Relaxed structures from a DFT study of Na on Zn's site at the Zn core of the 30° Shockley partial in ZnTe (F-43m)

They can include metastable forms and reference structures, such as a clean host or a free molecule. Learned potentials proposed many of the starting structures, and made any amorphous part.

The defect in the perfect supercell (NaTe288Zn287, net moment 0.9 μB), relaxed in r2SCAN:
576
Lattice="22.469 -21.184 0 22.469 21.184 0 0 0 17.2967" pbc="T T T"
Te 22.47 -18.537 0.003
Zn 24.965 -17.658 0.003
Te 17.476 -14.998 0.004
Te 24.961 -15.01 0.004
Zn 19.974 -14.121 0.004
Zn 27.457 -14.13 0.004
Te 12.483 -11.47 0.001
Te 19.97 -11.473 0.004
Te 27.45 -11.484 0.008
Zn 14.98 -10.589 0.003
Zn 22.467 -10.594 0.006
Zn 29.948 -10.6 0.005
Te 29.912 -7.953 0.032
Te 14.98 -7.941 0.002
Te 22.461 -7.946 0.007
Zn 9.986 -7.06 0
Zn 17.477 -7.06 0.004
Zn 24.956 -7.063 0.013
Zn 32.413 -7.087 0.024
Te 9.988 -4.413 0.001
Te 17.479 -4.412 0.003
Te 24.971 -4.415 0.007
Te 32.468 -4.424 0.026
Te 39.95 -4.419 0
Zn 4.992 -3.532 0
Zn 12.484 -3.53 0.002
Zn 19.977 -3.532 0.004
Zn 27.472 -3.536 0.011
Zn 34.958 -3.485 0.028
Te 4.994 -0.885 0.002
Te 12.485 -0.883 0.001
Te 19.977 -0.884 0.001
Te 27.468 -0.887 0.007
Te 42.447 -0.882 0.002
Te 34.945 -0.837 0.032
Zn 0.001 -0.003 0.002
Zn 7.49 -0.003 0.002
Zn 14.981 0.001 0.001
Zn 22.474 -0.001 0.002
Zn 29.967 -0.007 0.01
Zn 37.452 0.011 0.006
Te 7.49 2.643 0.003
Te 14.981 2.648 0
Te 29.962 2.645 0.005
Te 37.451 2.662 0.007
Zn 9.987 3.528 0.002
Zn 24.969 3.529 0.001
Zn 32.453 3.541 0.011
Zn 39.949 3.537 0.004
Te 9.986 6.172 0.002
Te 32.454 6.188 0.004
Zn 12.483 7.07 0
Zn 27.463 7.06 -0.001
Zn 34.952 7.066 0.004
Te 12.488 9.707 -0.002
Zn 29.957 10.593 -0.001
Te 24.967 16.769 -0.001
Zn 19.965 17.648 0.001
Zn 36.249 -7.097 2.045
Zn 33.706 -10.582 2.148
Zn 38.688 -3.538 2.149
Zn 16.222 7.078 2.143
Te 16.215 9.724 2.127
Zn 18.709 10.602 2.143
Te 18.708 13.247 2.129
Zn 21.204 14.122 2.143
Zn 21.221 -17.655 2.164
Te 21.218 -15.007 2.166
Te 28.71 -15.008 2.165
Zn 16.228 -14.119 2.166
Zn 23.715 -14.126 2.166
Te 16.227 -11.471 2.165
Te 23.711 -11.478 2.168
Te 31.207 -11.476 2.165
Zn 11.234 -10.59 2.163
Zn 18.724 -10.591 2.167
Zn 26.208 -10.597 2.17
Te 11.236 -7.942 2.162
Te 18.722 -7.943 2.167
Te 26.193 -7.949 2.179
Te 33.711 -7.939 2.175
Zn 13.731 -7.06 2.164
Zn 21.219 -7.062 2.17
Zn 28.686 -7.066 2.188
Te 6.243 -4.413 2.162
Te 13.733 -4.412 2.164
Te 21.225 -4.415 2.166
Te 28.712 -4.416 2.178
Te 36.198 -4.422 2.177
Zn 8.739 -3.531 2.163
Zn 16.23 -3.53 2.164
Zn 23.723 -3.533 2.169
Zn 31.216 -3.538 2.172
Te 1.251 -0.884 2.164
Te 8.74 -0.884 2.164
Te 16.23 -0.882 2.163
Te 23.722 -0.885 2.165
Te 31.209 -0.884 2.178
Te 38.697 -0.883 2.165
Zn 3.746 -0.002 2.164
Zn 11.236 0 2.164
Zn 18.727 -0.001 2.162
Zn 26.22 -0.004 2.168
Zn 33.698 0.023 2.188
Zn 41.192 -0.003 2.161
Te 3.746 2.646 2.165
Te 11.237 2.646 2.164
Te 18.728 2.646 2.157
Te 26.218 2.645 2.163
Te 41.193 2.648 2.165
Te 33.7 2.669 2.177
Zn 6.242 3.529 2.164
Zn 13.732 3.532 2.162
Zn 21.224 3.531 2.158
Zn 28.714 3.527 2.167
Zn 36.202 3.537 2.169
Te 13.731 6.178 2.161
Te 21.223 6.178 2.152
Te 28.712 6.176 2.162
Te 36.2 6.186 2.167
Zn 8.739 7.062 2.161
Zn 23.718 7.061 2.157
Zn 31.206 7.065 2.166
Te 23.718 9.708 2.152
Te 31.207 9.712 2.162
Zn 26.213 10.591 2.157
Te 26.217 13.238 2.156
Zn 28.711 14.124 2.16
Te 21.223 16.771 2.161
Zn 23.717 17.651 2.161
Te 22.469 -18.538 4.326
Zn 24.966 -17.655 4.326
Te 17.475 -15.005 4.327
Te 24.965 -15.007 4.327
Zn 19.972 -14.124 4.328
Zn 27.463 -14.125 4.327
Te 12.482 -11.472 4.326
Te 19.97 -11.475 4.329
Te 27.462 -11.477 4.33
Zn 14.978 -10.591 4.327
Zn 22.467 -10.594 4.331
Zn 29.962 -10.594 4.326
Te 14.978 -7.943 4.326
Te 22.462 -7.946 4.334
Te 29.959 -7.946 4.336
Zn 9.988 -7.06 4.324
Zn 17.474 -7.06 4.327
Zn 24.959 -7.063 4.341
Zn 32.465 -7.071 4.331
Te 9.989 -4.412 4.325
Te 17.478 -4.413 4.327
Te 24.968 -4.415 4.334
Te 32.461 -4.418 4.341
Te 39.942 -4.414 4.321
Zn 4.994 -3.531 4.324
Zn 12.485 -3.53 4.326
Zn 19.977 -3.533 4.327
Zn 27.468 -3.534 4.337
Zn 34.962 -3.538 4.332
Te 4.995 -0.883 4.325
Te 12.486 -0.882 4.326
Te 19.977 -0.886 4.323
Te 27.465 -0.885 4.335
Te 34.953 -0.883 4.336
Te 42.441 -0.884 4.325
Zn -0.001 -0.003 4.325
Zn 7.491 0 4.326
Zn 14.982 0.001 4.325
Zn 22.473 -0.002 4.326
Zn 29.962 -0.004 4.337
Zn 37.45 -0.004 4.327
Te 7.492 2.647 4.326
Te 14.982 2.648 4.324
Te 22.473 2.646 4.321
Te 29.96 2.646 4.333
Te 37.449 2.648 4.329
Zn 9.988 3.532 4.325
Zn 17.477 3.532 4.315
Zn 24.969 3.528 4.324
Zn 32.453 3.537 4.339
Zn 39.946 3.529 4.327
Te 9.988 6.179 4.325
Te 17.476 6.18 4.304
Te 24.968 6.176 4.319
Te 32.453 6.185 4.331
Zn 12.485 7.067 4.322
Zn 19.972 7.063 4.311
Zn 27.464 7.059 4.323
Zn 34.951 7.064 4.329
Te 12.482 9.712 4.32
Te 19.971 9.71 4.303
Te 27.464 9.707 4.319
Zn 14.981 10.597 4.295
Zn 22.467 10.592 4.311
Zn 29.958 10.595 4.322
Te 14.976 13.243 4.275
Te 22.469 13.24 4.304
Te 29.962 13.242 4.321
Zn 17.472 14.118 4.296
Zn 24.965 14.122 4.314
Te 24.967 16.77 4.323
Zn 19.968 17.649 4.322
Zn 36.196 -7.059 6.424
Zn 21.221 -17.655 6.488
Te 21.221 -15.006 6.489
Te 28.712 -15.006 6.489
Zn 16.227 -14.124 6.489
Zn 23.718 -14.124 6.489
Te 16.225 -11.475 6.489
Te 23.718 -11.476 6.491
Te 31.21 -11.476 6.491
Zn 11.233 -10.589 6.487
Zn 18.722 -10.593 6.489
Zn 26.216 -10.594 6.492
Te 11.235 -7.942 6.487
Te 18.718 -7.944 6.49
Te 26.218 -7.946 6.497
Te 33.703 -7.947 6.506
Zn 13.73 -7.06 6.488
Zn 21.213 -7.061 6.491
Zn 28.722 -7.067 6.499
Te 6.244 -4.413 6.485
Te 13.733 -4.412 6.488
Te 21.223 -4.413 6.492
Te 28.717 -4.418 6.501
Te 36.202 -4.413 6.507
Zn 8.739 -3.53 6.487
Zn 16.23 -3.53 6.488
Zn 23.722 -3.531 6.495
Zn 31.218 -3.539 6.501
Zn 38.702 -3.539 6.488
Te 1.249 -0.884 6.487
Te 8.741 -0.883 6.487
Te 16.23 -0.883 6.487
Te 23.719 -0.883 6.491
Te 31.212 -0.889 6.501
Te 38.698 -0.886 6.491
Zn 3.745 -0.001 6.487
Zn 11.236 0.001 6.487
Zn 18.728 -0.003 6.484
Zn 26.217 -0.002 6.494
Zn 33.711 -0.01 6.499
Zn 41.194 -0.004 6.488
Te 3.746 2.647 6.488
Te 11.236 2.648 6.487
Te 18.729 2.643 6.476
Te 26.215 2.646 6.489
Te 33.705 2.643 6.495
Te 41.194 2.647 6.489
Zn 6.243 3.53 6.488
Zn 13.733 3.532 6.486
Zn 21.224 3.529 6.481
Zn 28.711 3.527 6.493
Zn 36.201 3.528 6.49
Te 13.732 6.179 6.485
Te 21.224 6.176 6.473
Te 28.71 6.176 6.488
Te 36.199 6.178 6.489
Zn 8.741 7.061 6.488
Zn 16.231 7.053 6.468
Zn 23.719 7.06 6.479
Zn 31.203 7.068 6.488
Te 16.234 9.698 6.455
Te 23.72 9.707 6.473
Te 31.205 9.715 6.486
Zn 11.243 10.589 6.487
Zn 18.727 10.59 6.467
Zn 26.215 10.591 6.479
Te 18.737 13.238 6.456
Te 26.22 13.239 6.474
Zn 21.23 14.122 6.468
Zn 28.714 14.124 6.481
Te 21.221 16.77 6.485
Zn 23.717 17.652 6.485
Te 15.018 13.213 8.546
Te 22.47 -18.537 8.65
Te 12.481 -11.472 8.649
Zn 14.978 -10.59 8.65
Zn 9.985 -7.06 8.648
Zn 24.956 -7.062 8.647
Te 9.988 -4.413 8.649
Zn 4.995 -3.53 8.647
Zn 12.484 -3.531 8.649
Te 4.996 -0.882 8.648
Te 12.485 -0.884 8.649
Te 19.974 -0.883 8.649
Zn 0 -0.002 8.65
Zn 7.492 0 8.649
Zn 14.981 -0.001 8.649
Te 7.492 2.647 8.649
Te 14.981 2.645 8.647
Te 22.47 2.648 8.647
Zn 9.988 3.531 8.65
Zn 17.481 3.518 8.638
Zn 32.452 3.54 8.646
Te 17.485 6.161 8.625
Te 24.965 6.178 8.645
Te 32.453 6.186 8.648
Zn 19.976 7.058 8.635
Zn 27.461 7.061 8.648
Zn 34.951 7.064 8.649
Te 19.98 9.704 8.628
Te 27.462 9.709 8.645
Zn 14.992 10.563 8.624
Zn 22.474 10.59 8.635
Zn 29.956 10.595 8.648
Te 22.489 13.238 8.625
Te 29.959 13.242 8.646
Zn 17.507 14.12 8.625
Zn 24.979 14.123 8.637
Te 24.97 16.771 8.646
Zn 24.967 -17.655 8.65
Te 17.475 -15.006 8.65
Te 24.967 -15.007 8.651
Zn 19.971 -14.124 8.65
Zn 27.465 -14.125 8.652
Te 19.969 -11.476 8.65
Te 27.465 -11.476 8.653
Zn 22.466 -10.594 8.65
Zn 29.965 -10.597 8.657
Te 14.978 -7.942 8.65
Te 22.461 -7.946 8.65
Te 29.973 -7.948 8.663
Zn 17.474 -7.06 8.652
Zn 32.481 -7.07 8.69
Te 17.477 -4.412 8.651
Te 24.973 -4.414 8.657
Te 32.466 -4.422 8.671
Te 39.945 -4.416 8.656
Zn 34.967 -3.554 8.69
Zn 19.975 -3.53 8.652
Zn 27.474 -3.534 8.663
Te 27.465 -0.885 8.657
Te 34.959 -0.896 8.663
Te 42.443 -0.885 8.65
Zn 22.471 0 8.652
Zn 29.965 -0.011 8.663
Zn 37.454 -0.006 8.656
Te 29.961 2.641 8.655
Te 37.449 2.645 8.652
Zn 24.966 3.53 8.65
Zn 39.946 3.528 8.651
Te 9.989 6.178 8.651
Zn 12.487 7.063 8.651
Te 12.485 9.71 8.655
Zn 19.973 17.649 8.651
Zn 36.352 -7.172 10.744
Zn 21.221 -17.656 10.812
Te 21.218 -15.007 10.812
Te 28.713 -15.008 10.813
Zn 16.229 -14.119 10.811
Zn 23.715 -14.127 10.812
Te 16.227 -11.471 10.812
Te 23.711 -11.478 10.812
Te 31.215 -11.476 10.819
Zn 11.233 -10.59 10.811
Zn 18.724 -10.59 10.812
Zn 26.209 -10.599 10.811
Te 11.234 -7.942 10.811
Te 18.722 -7.942 10.813
Te 26.193 -7.949 10.809
Zn 13.73 -7.06 10.812
Zn 21.219 -7.061 10.814
Zn 28.683 -7.061 10.793
Te 6.243 -4.413 10.81
Te 13.732 -4.412 10.812
Te 21.224 -4.413 10.814
Te 28.726 -4.416 10.827
Zn 31.238 -3.554 10.847
Zn 8.738 -3.531 10.811
Zn 16.229 -3.53 10.813
Zn 23.722 -3.532 10.817
Zn 38.702 -3.547 10.835
Te 1.253 -0.882 10.81
Te 8.739 -0.885 10.811
Te 16.229 -0.883 10.812
Te 23.721 -0.883 10.814
Te 31.214 -0.897 10.827
Te 38.699 -0.89 10.818
Zn 3.748 -0.001 10.811
Zn 11.235 -0.002 10.811
Zn 18.726 -0.001 10.812
Zn 26.218 -0.002 10.819
Zn 33.693 0.024 10.793
Zn 41.195 -0.005 10.815
Te 3.747 2.647 10.812
Te 11.236 2.644 10.81
Te 18.726 2.646 10.808
Te 26.216 2.646 10.813
Te 41.194 2.646 10.813
Te 33.701 2.668 10.809
Zn 6.244 3.529 10.812
Zn 13.732 3.528 10.81
Zn 21.221 3.531 10.808
Zn 28.713 3.528 10.815
Zn 36.203 3.538 10.81
Te 13.733 6.172 10.81
Te 21.221 6.178 10.803
Te 28.711 6.177 10.81
Te 36.2 6.186 10.811
Zn 16.238 7.034 10.787
Zn 8.742 7.06 10.816
Zn 23.716 7.062 10.806
Zn 31.205 7.064 10.811
Te 16.248 9.668 10.77
Te 23.717 9.71 10.803
Te 31.205 9.712 10.809
Zn 11.251 10.592 10.835
Zn 18.729 10.588 10.791
Zn 26.212 10.592 10.806
Te 18.771 13.234 10.77
Te 26.216 13.24 10.806
Zn 21.25 14.121 10.787
Zn 28.71 14.123 10.809
Te 21.228 16.771 10.81
Zn 23.72 17.653 10.809
Te 33.735 -7.94 10.864
Te 36.206 -4.445 10.864
Zn 15.009 10.566 12.929
Te 15.09 13.161 12.915
Zn 17.51 14.1 12.93
Te 22.47 -18.538 12.974
Zn 24.965 -17.66 12.973
Te 17.478 -14.995 12.974
Te 24.958 -15.013 12.974
Zn 19.976 -14.119 12.974
Zn 27.455 -14.137 12.974
Te 12.482 -11.471 12.973
Te 19.971 -11.471 12.975
Te 27.443 -11.491 12.975
Zn 14.979 -10.59 12.974
Zn 22.469 -10.592 12.975
Zn 29.944 -10.626 12.98
Te 29.866 -7.976 12.971
Te 14.979 -7.942 12.974
Te 22.464 -7.944 12.976
Zn 9.986 -7.06 12.973
Zn 17.476 -7.06 12.975
Zn 24.96 -7.062 12.979
Te 9.987 -4.413 12.973
Te 17.478 -4.412 12.975
Te 24.971 -4.415 12.979
Te 32.499 -4.446 13.009
Te 39.954 -4.421 12.988
Zn 4.993 -3.532 12.972
Zn 12.483 -3.53 12.974
Zn 19.976 -3.531 12.976
Zn 27.471 -3.537 12.987
Te 4.994 -0.885 12.973
Te 12.484 -0.883 12.974
Te 19.976 -0.883 12.974
Te 27.468 -0.887 12.98
Te 42.448 -0.882 12.975
Te 34.951 -0.786 12.972
Zn 0.003 -0.003 12.972
Zn 7.49 -0.003 12.973
Zn 14.981 0 12.974
Zn 22.472 0 12.976
Zn 29.967 -0.006 12.986
Zn 37.475 0.024 12.98
Te 7.49 2.643 12.974
Te 14.981 2.647 12.973
Te 22.471 2.648 12.971
Te 29.962 2.644 12.977
Te 37.456 2.671 12.975
Zn 9.987 3.526 12.973
Zn 17.477 3.531 12.971
Zn 24.967 3.53 12.974
Zn 32.454 3.537 12.977
Zn 39.955 3.542 12.974
Te 9.987 6.17 12.976
Te 17.476 6.175 12.966
Te 24.966 6.178 12.969
Te 32.455 6.185 12.974
Zn 12.483 7.065 12.973
Zn 19.969 7.065 12.964
Zn 27.462 7.061 12.972
Zn 34.952 7.065 12.974
Te 12.492 9.703 12.989
Te 19.97 9.711 12.962
Te 27.462 9.709 12.969
Zn 22.464 10.594 12.964
Zn 29.956 10.594 12.972
Te 22.473 13.241 12.966
Te 29.959 13.241 12.971
Zn 24.965 14.121 12.969
Te 24.968 16.769 12.972
Zn 19.969 17.649 12.973
Zn 32.337 -7.172 13.076
Zn 35.012 -3.386 13.072
Na 35.239 -6.381 13.465
Zn 21.232 -17.644 15.137
Te 21.223 -14.998 15.137
Te 28.693 -15.027 15.138
Zn 16.23 -14.118 15.137
Zn 23.719 -14.123 15.138
Te 16.227 -11.47 15.137
Te 23.712 -11.476 15.139
Te 31.169 -11.52 15.141
Zn 11.234 -10.59 15.135
Zn 18.725 -10.59 15.138
Zn 26.209 -10.598 15.142
Zn 33.657 -10.62 15.145
Te 11.235 -7.942 15.135
Te 18.722 -7.942 15.138
Te 26.194 -7.949 15.146
Zn 13.731 -7.06 15.136
Zn 21.219 -7.061 15.139
Te 6.242 -4.414 15.135
Te 13.733 -4.412 15.136
Te 21.224 -4.414 15.138
Te 28.723 -4.418 15.146
Zn 8.738 -3.531 15.135
Zn 16.23 -3.53 15.137
Zn 23.723 -3.533 15.141
Zn 38.711 -3.481 15.146
Te 1.248 -0.887 15.136
Te 8.739 -0.884 15.136
Te 16.23 -0.882 15.136
Te 23.722 -0.884 15.138
Te 31.215 -0.892 15.146
Te 38.726 -0.833 15.142
Zn 3.743 -0.008 15.136
Zn 11.235 -0.001 15.136
Zn 18.727 0 15.136
Zn 26.22 -0.003 15.141
Zn 41.216 0.026 15.138
Te 3.739 2.638 15.137
Te 11.236 2.645 15.136
Te 18.727 2.646 15.133
Te 26.217 2.646 15.136
Te 33.702 2.67 15.144
Te 41.205 2.671 15.137
Zn 6.235 3.514 15.137
Zn 13.731 3.533 15.134
Zn 21.222 3.533 15.133
Zn 28.714 3.528 15.139
Zn 36.204 3.539 15.14
Te 13.732 6.177 15.135
Te 21.22 6.18 15.127
Te 28.712 6.177 15.134
Te 36.201 6.187 15.137
Zn 8.719 7.03 15.137
Zn 16.227 7.073 15.129
Zn 23.716 7.063 15.13
Zn 31.206 7.065 15.136
Te 16.221 9.71 15.131
Te 23.716 9.71 15.127
Te 31.206 9.713 15.134
Zn 18.707 10.604 15.119
Zn 26.211 10.591 15.131
Te 18.722 13.246 15.132
Te 26.216 13.239 15.131
Zn 21.208 14.118 15.129
Zn 28.71 14.123 15.133
Te 21.222 16.769 15.135
Zn 23.714 17.649 15.134
Te 33.609 -8.024 15.215
Zn 28.689 -7.066 15.164
Te 36.245 -4.292 15.216
Zn 31.233 -3.549 15.159
Zn 33.699 0.022 15.164
Te 14.887 13.306 17.127
Te 22.472 2.647 17.294
Zn 17.477 3.532 17.293
Te 17.477 6.178 17.288
Te 24.967 6.177 17.292
Zn 19.97 7.068 17.288
Te 19.968 9.713 17.282
Te 27.463 9.708 17.292
Zn 22.462 10.592 17.288
Zn 14.966 10.706 17.272
Te 22.471 13.239 17.288
Te 29.96 13.241 17.295
Zn 17.363 14.093 17.276
Zn 24.964 14.121 17.292
